Simulation summary

According to PBEsol, substitutional C on the N site (C_N) (next to 1 Al and 3 Ga) in ordered Ga0.5Al0.5N (P3m1) (-2% biaxial strain in the (0001) plane, 1/18 doping) (remark: doubtful: the moment doesn't fit the electron count, so bands are partly filled on this k-mesh) has a theoretical maximum bandgap in the neighbourhood of the Fermi energy of 2.479 eV and a theoretical occupied-unoccupied gap of 0.000 eV.
At the PBEsol level, a neutral vacant Pd site (Va_Pd) (next to 4 Se) in ordered PdTe0.5Se1.5 (P21) (relative to the pure elements, supercell of 24 atoms) (remark: doubtful: it includes the strain energy of another functional's geometry) shows a ΔEf of 1.86 eV.
At the PBEsol level, ordered InSb0.25As0.75 (P-43m) (remark: doubtful) shows a Γ-point frequency of the computational cell's topmost phonon branch of 203.6 cm⁻¹.
According to PBE, the (110) surface plane of Hf2Au (I4/mmm) (11.3 Å thick film) has a D(E) averaged from about 0.2 eV below to about 0.2 eV above EF of 1.098 states/eV per atom.
According to PBE+D3, the (100) surface plane of tetragonal CsO2 (6.7 Å thick film) has an E_vac − EF of 3.71 eV.
According to HSE06, GeCSi4 (P-1) has a theoretical band gap of 1.06 eV.
At the HSE06 level, the (101) surface plane of alpha-TeO2 (8.1 Å thick film) shows an IP of 6.82 eV.
At the vdW-DF2 level, neutral W on the Hf site (W_Hf) in HfWO5 (Pmma) (28 atoms per supercell) (remark: doubtful: the moment doesn't fit the electron count, so bands are partly filled on this k-mesh) shows a total magnetization of the cell of 0.909 μB and a largest atomic spin magnetic moment of 0.240 μB.
According to PBEsol, the (11-20) surface plane of ordered Ge0.25Si0.75 (R3m) (H-passivated thin film, t = 9.7 Å) has a surface formation energy with respect to the bulk and H2 molecules of 0.220 J/m2.
At the PET-OMat-S (machine-learned potential) level, the (010) surface plane of orthorhombic PtGe (3.7 Å thick film) shows a surface energy σ of 0.61 J/m2.
According to PET-OMat-S (machine-learned potential), InGaAl2SbAs3 (Pm) has a longitudinal sound velocity vl (polycrystalline) of 4.556 km s⁻¹, an isotropic aggregate VS of 2.598 km s⁻¹ and a θD from elastic constants of 287.9 K.
According to LDA, the (010) surface plane of MgCdZn2S4 (Cm) (7.8 Å thick film) has an IP of 6.49 eV.
At the r2SCAN level, the (001) surface plane of LiCoAs (P4/nmm) (12.1 Å thick film) shows a D(E) averaged from about 0.2 eV below to about 0.2 eV above EF of 0.745 states/eV per atom.
At the PBE+D3(BJ) level, an atomically thin sheet of TaSeTe (R3m) (N = 2 layers) shows an average nearest-neighbour interatomic distance of 2.662 Å, a z_max − z_min of the atomic positions of 10.06 Å and an average layer-to-layer distance of 6.540 Å.
At the PBEsol level, HfTiGeSi3 (C2) shows a formation energy per atom of -0.57 eV per atom.
According to LDA, substitutional Ag on the Pb site (Ag_Pb) in fluorite-type PbF2 (on 1 of 8 sublattice sites) has a total magnetization of the cell of 0.910 μB and a largest atomic spin magnetic moment of 0.227 μB.
According to PET-OMAD-S (machine-learned potential), La2MgIn9 (P-3m1) has a shear modulus (VRH average) of 8.07 GPa, an E_VRH of 22.86 GPa, a Γ-point frequency of the computational cell's topmost phonon branch of 176.1 cm⁻¹, an energy of mixing ΔE_mix (reference states: LaIn3 and MgIn3, both in space group Pm-3m) of 5.047 meV atom⁻¹, a Poisson's ratio (Voigt–Reuss–Hill average) of 0.416 and a longitudinal sound velocity vl (polycrystalline) of 2.773 km s⁻¹.
According to PBE, the (110) surface plane of HP3-SiS2 (8.0 Å thick film) has an electron affinity χ of 4.40 eV.
At the PBEsol level, ZnMn2O4 (I41/amd) (remark: not the ground state) shows a largest atomic spin magnetic moment of 3.177 μB.
According to PBE, the (100) surface plane of CdZn4SSe4 (Imm2) (8.2 Å thick film) has an IP of 5.80 eV.
At the PBEsol level, Te substituting for As in zinc-blende AlAs (F-43m) (1 in 16) (remark: doubtful) shows a total magnetization of the cell of 0.180 μB and a largest atomic spin magnetic moment of 0.002 μB.
According to PBEsol, the (11-20) surface plane of Ti3NbCN3 (R3m) (6.0 Å thick film) has a D(E) averaged from about 0.2 eV below to about 0.2 eV above EF of 0.480 states/eV per atom.
According to PBEsol, the (010) surface plane of ordered W0.5Mo0.5 (Cmme) (8.9 Å thick film) has an E_vac − EF of 4.79 eV.
At the PBEsol level, a (001)-oriented film of AgCu (thickness of about 9 Å, with substitution of the outermost Ag by Ni) shows a largest atomic spin magnetic moment of 0.056 μB.
According to PBE, the (110) surface plane of Zr2CN (P4/mmm) (9.2 Å thick film) has an electronic density of states at the Fermi level N(EF) of 0.202 states/eV per atom.
According to HSE06@PBE, the (010) surface plane of Ta2O5 (Pmmn) (13.0 Å thick film) has a theoretical band gap of 2.89 eV. Measurements on bulk Ta2O5 (phase not stated) find a band gap of 4.2 eV (300 K).
According to r2SCAN+rVV10, ordered InSe0.5S0.5 (Cm) has a formation energy per atom of -0.69 eV per atom.
At the PBE level, the (100) surface of α-cristobalite-like CO2 (P41212) (9.9 Å film) (remark: doubtful: it includes the strain energy of another functional's geometry) shows a surface energy σ of 0.24 J/m2.
According to RPBE, AuSbTe2 (R3m) has a theoretical band gap of 0.00 eV.
According to r2SCAN, Zn substituting for Mg in perovskite KMgF3 (Pm-3m) (1 in 7) (remark: doubtful: it includes the strain energy of another functional's geometry) has a ΔE_sub of 3.83 eV.
According to PBE+D3(BJ), an atomically thin sheet of ZrSSe (P3m1) (1L nanosheet) has an average nearest-neighbour interatomic distance of 2.604 Å, a z_max − z_min of the atomic positions of 3.047 Å and a lattice constant a of 3.704 Å.
At the PET-OMat-S (machine-learned potential) level, Al2In2P2AsSb (Pmm2) shows a longitudinal sound velocity vl (polycrystalline) of 4.819 km s⁻¹, an isotropic aggregate VS of 2.698 km s⁻¹ and a θD from elastic constants of 300.5 K.